Task: estimate the rev-vdW-DF2 result for the reaction Ru(CH2CHCH2)2(cod)* → Ru(CH2CHCH2)(cod)* + CH2CHCH2* on Ru(0001) precovered with 7.5 O per nm² (1.59 nm² cell, cod: 1,5-cyclooctadiene) (remark: this method missed its lab check on clean surfaces' barriers; any barrier to entering the layer is left out; the saddle is mainly another motion than the bond's breaking).
Answer: transition-state energy relative to the gas-phase reactant -0.21 eV